DFT results

## MgZnPb2As4 (No. 82)
r²SCAN results
calculated band gap: 0.00 eV

## Eu3CaMg2 (No. 123)
MACE-MPA-0 (machine-learned potential) results
V/N: 36.0 Å³/atom

## AsSBr (No. 186)
PET-OMat-S+D3(BJ) (machine-learned potential) results
compression modulus: 27 GPa

## Co2Ni2GeSi (No. 99)
r²SCAN results
remark: doubtful
ΔEf: -0.17 eV/atom

## Cd2HgS2Te (P3m1)
PBEsol results
ΔEf: -0.39 eV/atom

## MgCd2ZnS4 (No. 111), keeping the MgCd2ZnSe4 lattice
HSE06 results
calculated minimum direct band gap: 2.381 eV

## NiAu2Zn (No. 123)
HSE06 results
remark: without LO-TO splitting
highest optical phonon frequency at Γ: 197 cm^-1

## Ga4N2PAs (No. 25)
r²SCAN results
ρ: 5.379 g/cm^3
mean distance to the closest neighbouring atom: 2.119 Å
unit cell dimension a: 3.561 Å
b: 7.136 Å
lattice constant c: 5.015 Å
average Ga-site bond length (first coordination sphere): 2.164 Å